SiMe3(NMe2) adsorbed on AlN(10-10), with one OH on each top Al and one H on each top N, coverage 1.08 per nm², intact by r²SCAN+rVV10 (remark: the surface is metastable, as it has a lower form) => net Bader charge on the adsorbate 0.04 e, vacuum level shift on adsorption -0.44 eV
vapor-phase ligand metathesis of RhH(CO)$_{4}$ with Ga(CH$_{3}$)$_{3}$ giving Rh(CH$_{3}$)(CO)$_{4}$ and GaH(CH$_{3}$)$_{2}$ by transition-state theory with Eckart tunneling on PBE0-D3(BJ)//ωB97X-D3(BJ) (remark: not checked against measurements; a far lower saddle may exist) => log10 of the rate constant in cm³ molecule⁻¹ s⁻¹ (100 °C, high-pressure limit) -39.9, log10 of the rate constant in cm³ molecule⁻¹ s⁻¹ (200 °C, high-pressure limit) -34.6, log10 of the rate constant in cm³ molecule⁻¹ s⁻¹ (300 °C, high-pressure limit) -31.2, log10 of the rate constant in cm³ molecule⁻¹ s⁻¹ (400 °C, high-pressure limit) -28.7
Ge4SeS3 (P-1), Pt on Ge's site, an ordered alloy, on the 2i site with 2 S + 1 Se neighbours at a mean 2.48 Å by DD-RSH-CAM (remark: a charge may not be stable; a further charge may be stable) => highest stable charge 1 e
monoclinic HfO$_{2}$ (P2$_{1}$/c), As interstitial, charge +3, no free-carrier scattering, 1e20 defects/cm³, averaged over directions by PBEsol (partly with r²SCAN force constants) + T-matrix and Boltzmann transport (remark: the same calculation in r2SCAN missed its lab check on dopants that give free carriers; the defect's scattering is probably a little low; the host's anharmonic force constants fit less well than usual) => lattice thermal conductivity at 300 K (free paths limited by boundaries to 20 nm) 4.14 W/(m K), lattice thermal conductivity at 300 K (free paths limited by boundaries to 100 nm) 6.04 W/(m K), lattice thermal conductivity at 300 K (free paths limited by boundaries to 1000 nm) 8.35 W/(m K)
gaseous TaCl4(hfac), name: tetrachloro(hexafluoroacetylacetonato)tantalum by ωB97M-V without VV10//ωB97X-D3(BJ) => dipole moment 2.12 D
alpha-Al2O3 (R-3c), La on Al's site next to Zr on Al's site, charge +2, spin 1/2, about C1 symmetry by r²SCAN on HSE06 geometries => net spin on all the Al atoms -0.01 electrons, net spin on all the La atoms 0.04 electrons, net spin on all the O atoms 0.98 electrons, net spin on all the Zr atoms 0.00 electrons
amorphous gallium zinc oxide with an atomic Ga:Zn ratio of 1:5, O atom (bonded to 3 Zn; 2.86 Å from the defect) at interstitial H (charge +1; as a hydroxyl; nearest metals Ga at 2.5 Å, Zn at 2.6 Å, Zn at 2.9 Å, Zn at 2.9 Å and Zn at 3.0 Å) by r²SCAN (remark: not checked against measurements; a learned potential made the glass; without the cell's charged background, about 0.2 eV higher per unit of positive charge; with the core hole its sign may differ) => initial-state O 1s binding-energy shift (relative to its element's mean in the defect-free film) -0.36 eV, initial-state O 1s binding-energy shift (relative to the same atom without the defect) 0.18 eV
amorphous indium zinc oxide with an atomic In:Zn ratio of 5:1, O atom (neighbours In at 2.05 Å (which has 4 O), In at 2.07 Å (5 O), In at 2.11 Å (5 O); 2.75 Å from the defect) at an O vacancy (charge 0; the missing O was bonded to 3 In; nearest metals In at 1.9 Å, In at 2.5 Å, In at 2.5 Å, In at 3.1 Å and In at 3.3 Å) by LAK with a full core hole on r²SCAN geometries (remark: such values missed their lab check; a learned potential made the glass; it may ionize in a larger cell) => shift of the onset of the O K-edge absorption (relative to the same atom without the defect) -0.32 eV, shift of the centroid of the O K-edge absorption (relative to the same atom without the defect) 0.00 eV
interstitial O near the interface of Al2O3 on GaN(0001), 5.1 Å into the amorphous Al2O3 from interface 2, the N face, (000-1), of GaN against Al2O3, bonded to 2 Al + 1 O at charge 0, bonded to 3 Al at charge -2 by TASK (remark: one site in one model; a metastable level in HSE06; the defect moves or rebonds away from this site; its depth differs with its charge; the same calculation in HSE06 missed its lab check) => transition level above valence band of GaN (0/-1) 0.64 eV, transition level above valence band of GaN (-1/-2) 0.12 eV
hydroxylated anatase TiO2(001), with 4.7 terminal OH per nm², N atom (in C10H31N5Ta; bonded to H, 2 C and Ta) of reacted Ta(NMe2)5 (turned into C10H31N5Ta (with H from the slab, on O)), coverage 0.78 per nm² by PBEsol ΔSCF on r²SCAN+rVV10 geometries (remark: not checked against measurements; the real surface's full reconstruction is left out; other products may be lower) => core-level N 1s binding-energy shift (relative to N bonded to 2 C and Ta in gaseous Ta(NMe2)5, a mean over 5 such atoms) 1.92 eV
Cu_i near the a-SiO$_{2}$/a-InGaZnO$_{4}$ interface, 0.2 Å into the amorphous InGaZnO4 from interface 2, bonded to 4 O at charge +3, bonded to 2 O at charge +1 by HSE (remark: one site in one model; the glass itself may hold the carrier; not converged with the cell's size; includes rebonding) => vertical level above valence band of amorphous InGaZnO4 (charge +1 to +2) 0.15 eV, relaxation energy after the vertical transition (charge +1 to +2) 2.01 eV, mass-weighted displacement ΔQ between the charge states (+2/+1) 19.5 amu^½ Å
cleavage of the Ge–Ge bond in the Ge cluster model GeH$_{2}$(GeH$_{3}$)-GeH$_{3}$ by aqueous HF$_{2}$⁻, 4 further explicit waters, etchant at 1 mol/L, direct path with no adduct by PBE0-D3(BJ)/SMD//B3LYP-D4 (remark: this method missed its lab check; the change with temperature is unreliable; rough, as its top isn't a saddle; ωB97M-V's barriers for Ge and SiGe are far above those from measured etch rates) => log10 of the Eyring rate per bond in s⁻¹ (80 °C, 1 mol/L of etchant) -10.3
Ga-P co-doped m-Hf$_{0.5}$Zr$_{0.5}$O$_{2}$ (P21/c), 3.12 cat% Ga and 3.12 cat% P, stress-free, one quasi-random Hf15Zr15GaPO64 cell by GGA-PBEsol (remark: not checked against measurements) => energy relative to the polar Pca21 phase -58.5 meV per formula unit
initially clean TiO$_{2}$-ended tetragonal SrTiO$_{3}$(001) slab in which 7.4 O nm⁻² have each been replaced by 2 F, reaction O(surface) + 2 HF(g) → 2 F(surface) + H2O(g), 1.21 nm² cell by rev-vdW-DF2//r²SCAN+rVV10 (remark: not checked against measurements; a rebuilt layer, which a real surface needn't reach; the slab may be too thin) => mean reaction energy (from zero up to this coverage) -1.96 eV, mean reaction energy (from 5.0 per nm² up to this coverage) -1.55 eV
AuAl$_{2}$ (Fm$\bar{3}$m), Os dopant on an Al site by r²SCAN (remark: not checked against measurements) => solution energy (against bulk Os and bulk Al) 3.07 eV
hydroxylated bixbyite In$_{2}$O$_{3}$(111), OH_br density = 3.4 nm⁻² (br = bridging), reaction O-H* + SnI4 → O-SnI3* + HI (first ligand exchange), 1.78 nm² cell by r²SCAN+rVV10 (remark: the saddle may be that of another motion) => zero-point correction to the activation barrier (from the adsorbed state) -0.16 eV, zero-point correction to the transition-state energy (relative to the separated reactants) -0.14 eV
NbC (Fm$\bar{3}$m), in shear on (110) along [1-10], other stresses relaxed by RPBE (remark: not checked against measurements; in r2SCAN an instability sets in before the peak) => engineering shear strain at the peak stress 21 %
Zn:Hf$_{0.5}$Zr$_{0.5}$O$_{2}$ in the antipolar Pbca phase, 3.12 cation% Zn, with compensating V_O on 1.56% of O sites, clamped to the polar phase's (111) plane at -2% biaxial strain, in its own lowest orientation, one quasi-random Zr16Hf15ZnO63 cell by LDA (remark: not checked against measurements) => theoretical band gap (counting any defect levels) 3.69 eV
heavily Cl-doped In$_{2}$O$_{3}$ (Ia-3) with 1.04% substitution on the O sublattice (4.8×10²⁰ cm⁻³), periodic array of neutral dopants, at the undoped r2SCAN lattice by r²SCAN (remark: the same calculation in HSE06 missed its lab check) => change from spin-orbit coupling in the optical effective mass (undoped host with as many electrons in rigid bands) 0.0 %
amorphous TiSi2O6, one NO molecule by transition-state theory on r²SCAN+rVV10 (remark: not checked against measurements; a learned potential made the glass; the search can miss sites where the gas takes an electron or reacts; uncertain by an order of magnitude or more; a real film may be far more permeable; in some cells the top is approximate, as no saddle converged) => log10 of the permeability in mol/(m s Pa) (dilute gas, 200 °C, median over 5 cells) -23.5, log10 of the permeability in mol/(m s Pa) (dilute gas, 400 °C, median over 5 cells) -21.2, log10 of the permeability in mol/(m s Pa) (dilute gas, 900 °C, median over 5 cells) -18.5
amorphous indium gallium oxide with an atomic In:Ga ratio of 1:2, Ga atom (neighbours O at 1.84, 1.90 and 1.94 Å; H at 1.53 Å; nearest metal Ga at 3.02 Å; 1.53 Å from the defect) at an O vacancy holding one H (charge -1; as H on metal; the missing O was bonded to 3 Ga; nearest metals Ga at 1.6 Å, In at 2.2 Å, Ga at 2.3 Å, Ga at 2.9 Å and Ga at 3.4 Å) by r²SCAN (remark: such values missed their lab check; a learned potential made the glass; metals trap two of the electrons, and in HSE06 such forms are almost never as stable as charge +1) => quadrupole coupling C_Q of ⁷¹Ga 26.0 MHz, field-gradient asymmetry η 0.64
the reactant complex of the gas-phase protolysis Cu(dmap)2 + N2H4 → Cu(NH2NH)(dmap) + Hdmap, doublet; Hdmap: 1-dimethylamino-2-propanol, dmap: 1-dimethylamino-2-propoxide by PBE0-D3(BJ)//ωB97X-D3(BJ) (remark: not checked against measurements) => enthalpy at 298 K relative to the separated reactants -44.3 kJ/mol
Ru (P6$_{3}$/mmc), Ar randomly substituted for Ru, 6.2 per 100 lattice sites, atoms at rest, averaged over directions by r²SCAN + Kubo-Greenwood on PBEsol geometries => residual resistivity 55.9 μΩ cm, residual resistivity per defect concentration 8.9 μΩ cm per % of sites
low-density a-SiO$_{2}$, reaction Si-O + NH3 → Si-NH2 + H-O of one molecule with one Si-O bond, mean over 3 typical bonds by PBE0-D3(BJ) on r²SCAN+rVV10 geometries (remark: barely checked against measurements; the glass is a bond-switching model; probably about 0.2 eV too low, to judge by coupled cluster on molecules) => transition-state energy (relative to the free gas and the empty glass) 1.74 eV